Ti4CN (R-3m) by r2SCAN → atomic volume 13 Å³/atom